DFT results

We ran HISS+SOC on a (100) film of NiSiSe (about 8 Å thick) and found that its ionization potential is 5.05 eV.
When the (11-20) surface of HgZn4Te5 [R3m] (4.4 Å film) is calculated with r2SCAN, the ionization potential is 5.55 eV.
When a (110) slab of ZrO2 (zirconium oxide) (~7 Å thick) is calculated with PBEsol, the ionization potential is 5.81 eV.
When the (100) Cd2SnGeAs4 surface [I-42m, No. 121] (5.9 Å thin film) is calculated with r2SCAN, the ionization potential is 5.28 eV.
We ran HSE06 on the (100) Cs2PtH4 surface [P4_2/mnm, No. 136] (9.1 Å thin film) and found that its ionization potential is 4.92 eV.
When a sheet of CoBr2 [P-3m1] (4 layers) is calculated with HSE06, the ionization potential is 7.40 eV.
We ran LDA on the (100) InGa2P3 surface [C2/m, No. 12] (11.9 Å thin film) and found that its ionization potential is 4.74 eV.
We ran HSEsol on the (100) Cd2STe surface [Pmn2_1, No. 31] (8.7 Å thin film) and found that its ionization potential is 6.18 eV.
We ran HSE06 on the (110) KCuH2 surface [C2/m, No. 12] (16.6 Å thin film) and found that its ionization potential is 3.71 eV.
We ran r²SCAN+rVV10 on a (110) slab of Ba2V2O7 (barium pyrovanadate) [C2/m, No. 12] (6.2 Å thin film) and found that its ionization potential is 5.64 eV.
We ran r²SCAN+D3(BJ) on a nanosheet of Lu2PbCl2 [R-3m, No. 166] (1 ML) and found that its ionization potential is 3.37 eV.
When the (11-20) In3GaPAs3 surface [P3m1, No. 156] (10.5 Å thin film) is calculated with PBEsol, the ionization potential is 5.09 eV.
When the (110) Sr3PbTe4 surface [P4/mmm, No. 123] (16.4 Å thin film) is calculated with LDA, the ionization potential is 4.72 eV.
We ran r²SCAN+D3(BJ) on the (11-20) In3GaAsSb3 surface [R3m, No. 160] (6.7 Å thin film) and found that its ionization potential is 4.88 eV.
When the (001) surface of Al2GeO5 [Cmcm] (9.4 Å film) is calculated with WC, the ionization potential is 8.13 eV.
We ran optB86b-vdW on a nanosheet of Hf2SnSe6 [C2/m, No. 12] (1 ML) and found that its ionization potential is 5.92 eV.